Task: estimate the r2SCAN+rVV10 result for the reaction Se-Se + H2 → Se-H + H-Se of one molecule with one Se-Se bond in As$_2$Se$_3$ in the amorphous state (at one 2.36 Å bond picked as typical, with the attacked Se bonded to 1 Se and 1 As, and the leaving Se to 1 Se and 1 As at an angle of 97° to the bond, before the molecule comes) (remark: a learned potential made the glass).
Answer: attacked-Se Bader charge -0.17 e and q$_{Bader}$(leaving Se) -0.19 e

Q: What does r2SCAN+rVV10 give for the reaction Se-Se + HCl → Se-Cl + H-Se of one molecule with one Se-Se bond in GeSe$_2$ in the amorphous state (at one 2.44 Å bond picked as typical, with the attacked Se bonded to 1 Ge and 1 Se, and the leaving Se to 1 Ge and 1 Se at an angle of 93° to the bond, in the product) (remark: a learned potential made the glass)?
A: The attacked-Se Bader charge is 0.00 e, the q$_{Bader}$(leaving Se) is -0.16 e, the q$_{Bader}$(Cl of the molecule) is -0.41 e and the Bader charge of the transferred hydrogen is -0.04 e.